Calculated properties

gaseous BCl3(thf)⁻ (doublet, rearranged, anion of: trichloro(tetrahydrofuran)boron) was studied in ωB97X-D3(BJ), where its minimum B-Cl distance equals 1.864 Å and its interatomic distance d(B-O) equals 1.409 Å.

Within scalar-relativistic r2SCAN, an isolated pair of neutral Nb and Cs atoms (lowest electronic state found, the interaction energy over the bare nuclei's repulsion) (remark: not checked against measurements) is found to have an interatomic screening function at 2.4 Å separation of 8.04e-06, an interatomic screening function at 2.6 Å separation of -5.07e-05 and an interatomic screening function at 2.8 Å separation of -8.09e-05.

Within r2SCAN with semicore states, an In atom (bonded to 5 O at 2.08 to 2.38 Å) in amorphous InGaZnO4 (cooled at 270 K/ps) (defect-free, quenched sample 7) (remark: such values missed their lab check, which had only other elements; a learned potential made the glass) is found to have an indium-115 quadrupolar coupling C_Q of 244 MHz.

the reaction Mo(acac)2* → Mo(acac)* + acac* on Mo(110) (acac: acetylacetonate) was studied in RPBE//rev-vdW-DF2 (remark: this method puts whole depositions too far uphill), where its reaction energy with each species adsorbed separately equals -0.34 eV.